Simulation summary

TiNbRu3Al [Amm2, no. 38] by optB88-vdW => density of states within about 0.2 eV of the Fermi level 0.213 states/eV per atom
Bi4O7 [P-1, no. 2], under biaxial strain of +3% in the (100) plane, other dimensions fixed by PBEsol (remark: without LO-TO splitting) => top optical phonon 583 cm-1
InAl5AsSb5 [P3m1, no. 156], +3% isotropic strain within the (11-20) plane by PBEsol => volume 30.2 Å³/atom
LuZrTi2P2 [I4mm] by r²SCAN (remark: without LO-TO splitting) => top optical phonon 356 cm-1
Cu2CdPbS2Se2 [Fmm2, no. 42] by r²SCAN => density 5.860 g/cm³, mean distance to the nearest neighbour 2.403 Å, lattice constant a 8.128 Å, lattice constant b 8.175 Å, lattice constant c 11.41 Å, mean distance from the Pb site to its 4 nearest neighbours 2.661 Å
Mn4Co4BiSb3 [P-43m, no. 215], with the lattice vectors of Mn4Rh4BiSb3 by PBEsol+DMFT => largest lasting moment of a d shell in the paramagnet 3.731 μB, largest instantaneous moment of a d shell 3.854 μB
In3Ga2P3Sb2 [R3m, no. 160] by r²SCAN => energy of formation -0.23 eV/atom
PbGe2Si5 [I-42m, no. 121] by PET-OMAD-S (machine-learned potential) => lowest optical phonon at the zone centre (negative if imaginary) 70.13 cm⁻¹
InAl2Sn [Fm-3m, no. 225] by PET-OMAD-S (machine-learned potential) => lowest optical phonon at the zone centre (negative if imaginary) 91.39 cm⁻¹
CaRu2Sb2 [I4/mmm, no. 139] by HSEsol (remark: without LO-TO splitting) => top optical phonon 270 cm-1
CaBi2SnO6 [R3, no. 146], +0.5% uniaxial deformation along [11-20] by r²SCAN => static permittivity 36.9
Sb2S2Te [R-3m, no. 166], +1.5% isotropic strain within the (0001) plane by r2SCAN+D3(BJ) => lattice constant a 4.079 Å, lattice constant c 28.23 Å, density 5.328 g/cm³, mean distance to the nearest neighbour 2.786 Å, shortest distance from Sb to its first shell of neighbours 2.698 Å, longest distance from Sb to its first shell of neighbours 2.698 Å
PdSiS3 [C2/m, no. 12], -1.5% uniaxial deformation along [010] by rVV10 => volume 21.1 Å³/atom
potassium cyanide (KCN) [Pnma, no. 62] by r²SCAN => static permittivity 2.7; vs experiment: KCN (cubic, Fm-3m): static permittivity = 6.2 (at 2 MHz)
Sc3AlN4 [I4/mmm] by r²SCAN => lowest optical phonon at the zone centre (negative if imaginary) -75.76 cm⁻¹
silicon carbide (SiC) [P-6m2, no. 187] by HSE12 => computed band gap 2.88 eV; vs experiment: SiC (6H, P63mc): band gap = 3.02 eV (indirect)